Calculated properties

1. Ta2Hf5 (C2/m): SevenNet-0 (machine-learned potential) atomic volume 20.9 Å³/atom
2. Al$_{4}$Pd$_{5}$Sc (P4/mmm): DFT (r2SCAN) atomic volume 14.9 Å³/atom